Crystal & Symmetry & Case & Method & Remark & Result \\
\hline
the first transition state in the aqueous oxidation of the Si-C bond of Si(OH)2F-CH3 (a cluster model of a low-k organosilicate) by H2O2 & - & 3 further explicit waters, etchant at 1 mol/L, multistep oxidation; at this point: Si-O forms and H transfer & B3LYP-D4/C-PCM & - & Si-C distance (bond to the leaving group) 1.863 Å; magnitude of the imaginary frequency 486 cm-1; Si-O distance (forming bond) 1.949 Å; angle between the forming bond and the bond to the leaving group 87 degrees \\
4H-SiC(0001), with one H on each top Si atom & - & band of the Si-H stretch of SiH bonded to three C (4 modes per cell) at the reacting site after the step Si-H* + Hf(NMe2)4 → Si-Hf(NMe2)3* + HNMe2, 1.0 nm² cell & rev-vdW-DF2 & the product may have lower forms & mean length of the stretching bonds 1.508 Å \\
Ga-Zn-O in the amorphous phase (Ga:Zn at. ratio 1:1) & - & O atom (bonded to 2 Ga and 2 Zn; to 2 Ga and 1 Zn without the defect; 2.44 Å from the defect) at an O vacancy holding two H (charge +2; as one H on metal and a hydroxyl; the missing O was bonded to 2 Ga and 1 Zn; nearest metals Ga at 1.7 Å, Ga at 1.9 Å, Zn at 2.3 Å, Zn at 2.7 Å and Ga at 3.4 Å) & LAK on r²SCAN geometries & such values missed their lab check; a learned potential made the glass & quadrupole coupling C_Q of ¹⁷O -2.33 MHz \\
Ga₂O₃ in the amorphous phase & - & 13 O atoms (those within 4 Å of the defect) at interstitial H (charge -1; as H on metal; nearest metals Ga at 1.5 Å, Ga at 2.6 Å, Ga at 3.4 Å, Ga at 3.4 Å and Ga at 3.5 Å) & r2SCAN & not checked against measurements; a learned potential made the glass; usually not the lowest form at this charge; without the cell's charged background, about 0.2 eV higher per unit of positive charge & mean initial-state O 1s binding-energy shift (relative to the same atoms without the defect) -0.06 eV \\
substitutional Ag on Al sites at the Σ3 (111)[11̄0] STGB in CsCl-structured NiAl & - & 3.52 at/nm² of solute & r²SCAN + Landauer transport & this method missed its lab check on pure metals' clean boundaries; may not be converged & specific resistance added to the clean boundary's 0.136 fΩ m²; specific resistance 0.835 fΩ m²; mean electron reflection probability 47.4 %; Landauer conductance per area 0.5679 ×10¹⁵ S/m² \\
the aqueous equilibrium [Ge(OH)4] + C4H6O5 ⇌ [Ge(C4H5O5)(OH)3] + H2O & - & ligand, in any protonation state: L-malate & ωB97M-V/SMD//B3LYP-D4 with 12 explicit outer waters & not checked against measurements, and ωB97M-V/SMD's mean absolute error on binding constants is 2.5 log units & log10 of the equilibrium constant at 25 °C 0.3; standard Gibbs energy of reaction at 25 °C -1.5 kJ/mol \\
gas-phase dissociative electron attachment e⁻ + AsCl2(OtBu) → AsCl2⁻ + OtBu & - & - & CCSD(T)//ωB97X-D3(BJ) & not checked against measurements; a ground state's spin is unsure & thermochemical threshold energy at 0 K 1.46 eV \\
a regular O atom near the interface of amorphous SiO2 on rutile SnO2(101) & - & 3.7 Å into the amorphous SiO2 from interface 1, total charge +1, reaction: O-H → H on another O, sought towards the channel's middle & HISS & one path at one site in one model; a higher saddle may be missing; the reactants have a lower arrangement; not checked against measurements & forward barrier 0.58 eV \\
W(CO)₆ adsorbate on hydroxylated rutile SnO₂(110) with surface densities of 4.7 nm⁻² terminal OH and 4.7 nm⁻² bridging OH & - & undissociated, 0.78 molecules/nm² & r²SCAN+rVV10 & not checked against measurements; depends on the slab's thickness & adsorption energy (negative if bound) -0.46 eV \\
GaN(0001), with OH on three in four of the top Ga atoms and H2O on the rest & - & etch step *Ga + *OH + HF(g) + HF(g) → *Ga-F + HF(g) + H2O(g) (HF turning OH into H2O, with a second HF as the proton's relay), 1.05 nm² cell & RPBE//r²SCAN+rVV10 & not checked against measurements; a higher saddle may lie on the way; the polar slab has an unscreened field; the saddle covers only a later part of the step; the saddle may be that of another motion; the surface is metastable, as it has a lower form & activation barrier (from an intermediate) 0.71 eV; transition-state energy (relative to the separated reactants) -0.12 eV; overall barrier (largest rise from any state to a later one, desorption included) 0.71 eV \\
reaction N2* → 2 N* on Al/Cu-terminated θ-CuAl2(101) & - & - & harmonic transition-state theory on optB88-vdW//rev-vdW-DF2 & the same calculation in rev-vdW-DF2 missed its lab check on barriers; the surface itself rearranges & log10 of the backward rate constant in s⁻¹ (300 °C, per site at unit coverages) -12.7 \\
W thermal ALD on W(110) with WCl₅ as the precursor and N₂H₄ as the co-reactant & - & doses: 10 Pa for 2 s then 100 Pa for 10 s, with 5 s purges & a mean-field microkinetic model on optB88-vdW//rev-vdW-DF2 (worse than guessing on published processes) & this model missed its lab check; saturation is unsure, as dense layers rebuild the surface; no growth of W, with solid W2N favoured; that may be false, as this functional puts deposition too far uphill & net W growth per cycle (100 °C) 0.00 atoms/nm²; net W growth per cycle (300 °C) 0.00 atoms/nm² \\
CH₃CH₂OH on CH₂CHCH₂/Mo(110) at a precoverage of 2.7 CH₂CHCH₂/nm² & - & lateral cell area: 1.12 nm² & optB88-vdW//rev-vdW-DF2 & the same calculation in rev-vdW-DF2 missed its lab check on clean surfaces & adsorption energy (negative if bound) -0.76 eV; change in adsorption energy from the clean surface (positive if weaker) 0.20 eV \\
ring cleavage of surface-bound cyclo[CCCHCHCH] to give the open-chain species CCHCHCHC* on Rh(100) & - & - & RPBE//rev-vdW-DF2 & not checked against measurements & reaction energy (each species adsorbed separately) -0.59 eV \\
AlIr & Pm3̄m, no. 221 & manganese diffusion via vacancies, substituting for Ir, as a complex with a vacant Ir site & r2SCAN & not checked against measurements; the ideal crystal is unstable in this method; an upper bound; activation energies built on it missed their lab check & migration barrier (in all three dimensions) 4.87 eV; top of the highest hop in which the guest moves (above the lowest guest-vacancy pair) 2.32 eV \\
Ni(dmap)2 adsorbed on Ni/Si-terminated NiSi(111) precovered with 3.9 CH3 per nm² & - & 1.54 nm² cell, dmap: 1-dimethylamino-2-propoxide & RPBE//rev-vdW-DF2 & the same calculation in rev-vdW-DF2 missed its lab check on clean surfaces; a bond is so stretched that an adsorbate may be little more than its pieces; an adsorbed state may be short-lived & change in adsorption energy from the clean surface (positive if weaker) 2.68 eV \\